DFT results

| formula | case | method | remark | result |
|---|---|---|---|---|
| bare C54-TiSi2(001) | Cl atom (bonded to Ti and Si of the surface) of reacted Si2Cl6 (split into Cl2Si2 (on Si and Ti), 3 × Cl (on Ti) and Cl (on Si and Ti)), coverage 0.64 per nm² | PBEsol ΔSCF on r2SCAN+rVV10 geometries | its lab check passed, but had no case like this; the thin slab distorts; the surface is metastable, as it has a lower form; other products may be lower | Cl 2p3/2 core-electron binding energy (CEBE) from E_F on a scale anchored to one measured line 198.41 eV |
| AlN (wurtzite) | stress-free | DFT (r2SCAN) | the same calculation in r2SCAN+rVV10 missed its lab check | ordinary component of the high-frequency dielectric tensor, E ⊥ c 4.17; high-frequency relative permittivity ε_∞ along c 4.37 |
| COOH* dissociation to CO2* + H* at the (10-15) surface of ruthenium | - | r2SCAN+rVV10//rev-vdW-DF2 | the same calculation in rev-vdW-DF2 missed its lab check | forward activation barrier from the adsorbed reactant 0.75 eV |
| beta-SiC | Sr substituting for C (SrC), charge +4, no free-carrier scattering | HSE06 (partly with r2SCAN force constants) + T-matrix and Boltzmann transport | the same calculation in r2SCAN missed its lab check on dopants that give free carriers; the defect's scattering is probably a little low; from a small supercell, whose images affect the defect strongly; rough, as an atom is too loosely held to be harmonic | lattice thermal conductivity κ_L (300 K, 1e17 defects/cm³) 529 W/mK; phonon thermal conductivity at 300 K and a defect density of 1 × 10¹⁸ cm⁻³ 508 W/mK; κ_L at 300 K with 1 × 10¹⁹ defects/cm³ 400 W/mK; lattice heat conductivity for 1 × 10²⁰ defects per cubic centimetre at 300 K 162 W/mK |
| intermediate in the aqueous cleavage of the Si-O bond of Si(NH2)2(OH)-OSiH3 (a cluster model of silicon oxynitride) by OH⁻ | 3 further explicit waters, etchant at 1 mol/L, associative path; at this point: adduct | B3LYP-D4/C-PCM | - | Si(central)–O(leaving) bond length 1.811 angstrom |
| Ga2O3 with an amorphous structure | O atom (bonded to 3 Ga; 3.57 Å from the defect) at an O vacancy holding one H (charge -1; as H on metal; the missing O was bonded to 3 Ga; nearest metals Ga at 1.1 Å, Ga at 1.6 Å, Ga at 2.5 Å, Ga at 3.1 Å and Ga at 3.4 Å) | HSE06 on r2SCAN geometries | such values missed their lab check; a learned potential made the glass; metals trap two of the electrons, and in HSE06 such forms are almost never as stable as charge +1 | ¹⁷O quadrupolar coupling constant C_Q 6.29 MHz |
| gas-phase dissociation ZnH(SMe)⁻ → ZnH + SMe⁻ | - | ωB97M-V//ωB97X-D3(BJ) | not checked against measurements | dissociation energy D_0 1.66 eV |
| pair of neutral Y and Tl atoms in vacuum | lowest electronic state found, relative to the separate atoms | scalar-relativistic LDA | not checked against measurements | pair potential V(r) at r = 0.35 Å 10636.7 eV; pair potential V(r) at r = 0.4 Å 7330.7 eV; pair potential V(r) at r = 0.45 Å 5136.7 eV; pair potential V(r) at r = 0.5 Å 3662.4 eV; pair potential V(r) at r = 0.6 Å 2003.2 eV; pair potential V(r) at r = 0.7 Å 1175.8 eV |